Computed values

r²SCAN predicts that Y at the (10$\bar{1}$2)[1$\bar{2}$10] symmetric tilt grain boundary of hcp Ru (one impurity atom per 0.69 nm²) (remark: not checked against measurements) has a free-surface segregation energy from a substitutional site in bulk Ru (negative if bound) (solute at its most stable site on either fracture surface) of -3.99 eV.